Simulation summary

1. S3 Sb1 Sc1 (P2₁/m): HSE computed monolayer band gap 1.49 eV
2. Ag₂MgGaF₇ weberite, (013) facet, terminated by 2 F over F and F, from the bulk band edges: r²SCAN IP 6.81 eV